DFT results

At the r2SCAN+rVV10 level, a periodic (110) heterostructure of alternating SrTiO₃ and BaTiO₃ perovskite layers (2 and 2 cation planes in turn, stress-free, space group Pc, pseudocubic axes a ≤ b) (remark: not checked against measurements; the cell is polar, so this may be a frozen ferroelectric's response; omits the quantum motion that keeps real SrTiO3 non-polar) shows an ionic contribution to the polarization based on formal charges of 18.6 μC/cm2.
At the LDA level, rutile TiO₂ with 1 Ti replaced by Hf in a supercell of 16 formula units (stress-free, space group Fmmm, the ideal rutile cell's axes a ≤ b) (remark: not checked against measurements; functionals disagree on whether it's polar; undoped rutile TiO2 comes out much too soft; includes local shifts around the defects) shows an ionic contribution to the polarization based on formal charges of 0.0 μC/cm2.
According to r2SCAN+rVV10, Ruddlesden-Popper Sr3Ti2O7 with 1 La for Sr and 1 Na for Sr in 2 formula units (lowest arrangement found, stress-free, space group P1, the ideal Ruddlesden-Popper cell's axes a ≤ b) (remark: not checked against measurements; the cell is polar, so this may be a frozen ferroelectric's response; includes local shifts around the defects) has an ionic contribution to the polarization based on formal charges of 6.7 μC/cm2.
At the PBEsol level, the 12-formula-unit anatase TiO₂ cell containing 2 B_Ti and 1 oxygen vacancy (V_O) (lowest-energy configuration found, zero stress, space group P1, axes of the ideal anatase cell with a ≤ b) (remark: not checked against measurements; an anion lies between two sites, so this means little; the cell is polar, so this may be a frozen ferroelectric's response; includes local shifts around the defects) shows an ionic contribution to the polarization based on formal charges of 27.0 μC/cm2.
According to PBEsol, a perovskite cell of 8 SrTiO₃ units with 1 of its titanium atoms replaced by hafnium (stress-free, space group R3, pseudocubic axes a ≤ b ≤ c) (remark: not checked against measurements; the cell is polar, so this may be a frozen ferroelectric's response; omits the quantum motion that keeps real SrTiO3 non-polar; includes local shifts around the defects) has an ionic contribution to the polarization based on formal charges of 16.9 μC/cm2.
At the PBEsol level, rutile TiO₂ with 1 Ti replaced by Y and 1 interstitial lithium in a supercell of 8 formula units (most stable configuration found, cell and ions fully relaxed, P1 symmetry, ideal rutile axes (a ≤ b)) (remark: not checked against measurements; the cell is polar, so this may be a frozen ferroelectric's response; undoped rutile TiO2 comes out much too soft; includes local shifts around the defects) shows an ionic contribution to the polarization based on formal charges of 14.4 μC/cm2.
At the PBEsol level, rutile-phase TiO₂ containing 1 Zn and 2 Sb in place of Ti atoms per 8 formula units (minimum-energy arrangement among those tried, cell and ions relaxed to zero stress, Imm2, a ≤ b along the undistorted rutile axes) (remark: not checked against measurements; the cell is polar, so this may be a frozen ferroelectric's response; its symmetry isn't settled; one mode may be slightly unstable; undoped rutile TiO2 comes out much too soft; includes local shifts around the defects) shows an ionic contribution to the polarization based on formal charges of 5.1 μC/cm2.
At the LDA level, (Sc, Ta) co-doped SrTiO₃ perovskite (1 Sc and 1 Ta on Ti sites per 4 f.u.) (most stable configuration found, fully relaxed, P1 symmetry, pseudocubic a ≤ b ≤ c) (remark: not checked against measurements; functionals disagree on how polar it is; the cell is polar, so this may be a frozen ferroelectric's response; omits the quantum motion that keeps real SrTiO3 non-polar; includes local shifts around the defects) shows an ionic contribution to the polarization based on formal charges of 4.4 μC/cm2.
At the LDA level, Te-substituted anatase TiO₂ (4 Te on Ti sites per 8 formula units) (single SQS, zero stress, space group P1, ideal anatase axes with a ≤ b) (remark: not checked against measurements; the anatase cell is partly reconstructed; functionals give different forms of the anatase cell; the cell is polar, so this may be a frozen ferroelectric's response; includes local shifts around the defects) shows an ionic contribution to the polarization based on formal charges of 31.1 μC/cm2.
At the r2SCAN+rVV10 level, rutile TiO2 with 2 Ga for Ti and 1 Mo for Ti in 8 formula units (lowest arrangement found, stress-free, space group Imm2, the ideal rutile cell's axes a ≤ b) (remark: not checked against measurements; the cell is polar, so this may be a frozen ferroelectric's response; undoped rutile TiO2 comes out much too soft; includes local shifts around the defects) shows an ionic contribution to the polarization based on formal charges of 12.8 μC/cm2.
According to LDA, perovskite SrTiO3 with 1 La for Sr and 1 Ga for Ti in 8 formula units (one quasi-random cell, stress-free, space group P1, pseudocubic axes a ≤ b ≤ c) (remark: not checked against measurements; functionals disagree on how polar it is; the cell is polar, so this may be a frozen ferroelectric's response; omits the quantum motion that keeps real SrTiO3 non-polar; includes local shifts around the defects) has an ionic contribution to the polarization based on formal charges of 1.3 μC/cm2.
According to r2SCAN+rVV10, perovskite SrTiO3 with 4 Ca for Sr in 8 formula units (one quasi-random cell, (001) film at +3% biaxial strain, space group Pm, pseudocubic axes a ≤ b) (remark: not checked against measurements; the perovskite cell's tilts and polarity may come from its cation order; for one orientation of the dopants; the cell is polar, so this may be a frozen ferroelectric's response; omits the quantum motion that keeps real SrTiO3 non-polar; includes local shifts around the defects) has an ionic contribution to the polarization based on formal charges of 39.6 μC/cm2.
According to LDA, the 12-formula-unit anatase TiO₂ cell containing 1 Ba_Ti and 1 oxygen vacancy (V_O) (lowest-energy configuration found, zero stress, space group P1, axes of the ideal anatase cell with a ≤ b) (remark: not checked against measurements; the anatase cell is partly reconstructed; the cell is polar, so this may be a frozen ferroelectric's response; includes local shifts around the defects) has an ionic contribution to the polarization based on formal charges of 15.7 μC/cm2.
At the LDA level, a perovskite cell of 4 SrTiO₃ units with 1 of its strontium atoms replaced by barium ((110) film clamped to the lattice of SrRuO3, space group Pmm2, pseudocubic axes a ≤ b) (remark: not checked against measurements; functionals give different space groups; for one orientation of the dopants; the cell is polar, so this may be a frozen ferroelectric's response; omits the quantum motion that keeps real SrTiO3 non-polar; includes local shifts around the defects) shows an ionic contribution to the polarization based on formal charges of 8.4 μC/cm2.
At the PBEsol level, a rutile-type TiO₂–ZrO₂ superlattice with (001) interfaces (Amm2 phase at zero stress, repeating sequence of 3 and 3 cation layers, undistorted rutile axes chosen with a ≤ b) (remark: not checked against measurements; the cell is polar, so this may be a frozen ferroelectric's response; undoped rutile TiO2 comes out much too soft) shows an ionic contribution to the polarization based on formal charges of 7.9 μC/cm2.
At the LDA level, a (001) superlattice of perovskite SrTiO3 and CaHfO3 (1 and 1 cation planes in turn, stress-free, space group Pc, pseudocubic axes a ≤ b) (remark: not checked against measurements; the cell is polar, so this may be a frozen ferroelectric's response; omits the quantum motion that keeps real SrTiO3 non-polar) shows an ionic contribution to the polarization based on formal charges of 17.7 μC/cm2.
According to PBEsol, Ruddlesden-Popper Sr₃Ti₂O₇ with 1 Sr replaced by K and 1 Ti replaced by Ta per 2 formula units (lowest arrangement found, stress-free, space group Amm2, the ideal Ruddlesden-Popper cell's axes a ≤ b) (remark: not checked against measurements; the cell is polar, so this may be a frozen ferroelectric's response; its symmetry isn't settled; includes local shifts around the defects) has an ionic contribution to the polarization based on formal charges of 3.5 μC/cm2.
According to r2SCAN+rVV10, perovskite SrTiO₃ containing 1 Sr vacancy and 2 interstitial H per 4 formula units (lowest-energy configuration found, zero stress, space group Cm, pseudocubic axes with a ≤ b ≤ c) (remark: not checked against measurements; the cell is polar, so this may be a frozen ferroelectric's response; omits the quantum motion that keeps real SrTiO3 non-polar; includes local shifts around the defects) has an ionic contribution to the polarization based on formal charges of 21.8 μC/cm2.
According to r2SCAN+rVV10, anatase TiO2 with 1 Mg for Ti and 1 interstitial Mg in 8 formula units (lowest arrangement found, stress-free, space group P1, the ideal anatase cell's axes a ≤ b) (remark: not checked against measurements; the cell is polar, so this may be a frozen ferroelectric's response; includes local shifts around the defects) has an ionic contribution to the polarization based on formal charges of 8.4 μC/cm2.
At the r2SCAN+rVV10 level, rutile TiO2 with 2 Al for Ti and 1 O vacancy in 24 formula units (lowest arrangement found, stress-free, space group Amm2, the ideal rutile cell's axes a ≤ b) (remark: not checked against measurements; functionals disagree on whether it's polar; the cell is polar, so this may be a frozen ferroelectric's response; undoped rutile TiO2 comes out much too soft; includes local shifts around the defects) shows an ionic contribution to the polarization based on formal charges of 2.5 μC/cm2.
At the LDA level, rutile TiO2 with 1 B for Ti and 1 Ta for Ti in 8 formula units (lowest arrangement found, stress-free, space group P1, the ideal rutile cell's axes a ≤ b) (remark: not checked against measurements; the cell is polar, so this may be a frozen ferroelectric's response; undoped rutile TiO2 comes out much too soft; includes local shifts around the defects) shows an ionic contribution to the polarization based on formal charges of 28.1 μC/cm2.
At the r2SCAN+rVV10 level, perovskite CaTiO3 ((001) film at +3% biaxial strain, space group Pmn21, pseudocubic axes a ≤ b) (remark: not checked against measurements; the cell is polar, so this may be a frozen ferroelectric's response) shows an ionic contribution to the polarization based on formal charges of 24.9 μC/cm2.
According to LDA, (Mg, Ta) co-doped SrTiO₃ perovskite (1 Mg and 2 Ta on Ti sites per 4 f.u.) (zero-stress geometry in P1̄, lowest-energy atomic arrangement found, axes chosen so that apc ≤ bpc ≤ cpc) (remark: not checked against measurements; omits the quantum motion that keeps real SrTiO3 non-polar; includes local shifts around the defects) has an ionic contribution to the polarization based on formal charges of 0.0 μC/cm2.
According to PBEsol, rutile-phase TiO₂ containing 1 Al and 1 Ta in place of Ti atoms per 8 formula units (lowest-energy config. found, (110) film, ε_biaxial = 0%, SG Cm, ideal rutile axes a ≤ b) (remark: not checked against measurements; for one orientation of the dopants; the cell is polar, so this may be a frozen ferroelectric's response; undoped rutile TiO2 comes out much too soft; includes local shifts around the defects) has an ionic contribution to the polarization based on formal charges of 7.4 μC/cm2.
According to r2SCAN+rVV10, perovskite SrTiO3 with 1 La for Sr and 1 Al for Ti in 4 formula units (lowest arrangement found, (111) film at +2% biaxial strain, space group P1, pseudocubic axes a ≤ b ≤ c) (remark: not checked against measurements; functionals disagree on how polar it is; for one orientation of the dopants; the cell is polar, so this may be a frozen ferroelectric's response; omits the quantum motion that keeps real SrTiO3 non-polar; includes local shifts around the defects) has an ionic contribution to the polarization based on formal charges of 6.6 μC/cm2.
According to r2SCAN+rVV10, a rutile cell of 16 TiO₂ formula units with 2 Ti replaced with Er and 1 O atom removed (most stable configuration found, cell and ions fully relaxed, P1 symmetry, ideal rutile axes (a ≤ b)) (remark: not checked against measurements; the rutile cell can't hold a distortion that may lower it; the cell is polar, so this may be a frozen ferroelectric's response; undoped rutile TiO2 comes out much too soft; includes local shifts around the defects) has an ionic contribution to the polarization based on formal charges of 11.2 μC/cm2.
At the LDA level, a rutile cell of 16 TiO₂ formula units with 2 Ti replaced with Al and 1 O atom removed (lowest arrangement found, (001) film clamped to the lattice of RuO2, space group Fmm2, the ideal rutile cell's axes a ≤ b) (remark: not checked against measurements; the rutile cell can't hold a distortion that may lower it; functionals disagree on whether it's polar; the cell is polar, so this may be a frozen ferroelectric's response; undoped rutile TiO2 comes out much too soft; includes local shifts around the defects) shows an ionic contribution to the polarization based on formal charges of 7.4 μC/cm2.
According to LDA, a perovskite cell of 8 CaTiO₃ units with 3 of its titanium atoms replaced by zirconium (single SQS, zero stress, space group P1, pseudocubic axes with a ≤ b ≤ c) (remark: not checked against measurements; the cell is polar, so this may be a frozen ferroelectric's response; includes local shifts around the defects) has an ionic contribution to the polarization based on formal charges of 5.0 μC/cm2.
At the LDA level, a rutile cell of 8 TiO₂ formula units with 2 Ti replaced with Y and 1 O atom removed (most stable configuration considered, (110) epilayer with -2% biaxial strain, P1 symmetry, undistorted rutile axes ordered so that a ≤ b) (remark: not checked against measurements; for one orientation of the dopants; the cell is polar, so this may be a frozen ferroelectric's response; undoped rutile TiO2 comes out much too soft; includes local shifts around the defects) shows an ionic contribution to the polarization based on formal charges of 7.7 μC/cm2.
According to LDA, rutile TiO2 with 1 Ge for Ti in 8 formula units ((110) film clamped to the lattice of IrO2, space group Cm, the ideal rutile cell's axes a ≤ b) (remark: not checked against measurements; for one orientation of the dopants; the cell is polar, so this may be a frozen ferroelectric's response; undoped rutile TiO2 comes out much too soft; includes local shifts around the defects) has an ionic contribution to the polarization based on formal charges of 28.2 μC/cm2.
At the PBEsol level, a rutile cell of 12 TiO₂ formula units with 1 Ti replaced with Zn and 1 O atom removed (most favorable arrangement found, cell and ions relaxed, space group Pm, axes referred to ideal rutile, a ≤ b) (remark: not checked against measurements; the cell is polar, so this may be a frozen ferroelectric's response; undoped rutile TiO2 comes out much too soft; includes local shifts around the defects) shows an ionic contribution to the polarization based on formal charges of 14.3 μC/cm2.
At the PBEsol level, perovskite RbTaO3 (stress-free, space group Amm2, pseudocubic axes a ≤ b ≤ c) (remark: not checked against measurements; functionals disagree on whether it's polar; the cell is polar, so this may be a frozen ferroelectric's response; its symmetry isn't settled; one mode may be slightly unstable; the soft mode is very sensitive to the pseudopotentials) shows an ionic contribution to the polarization based on formal charges of 12.2 μC/cm2.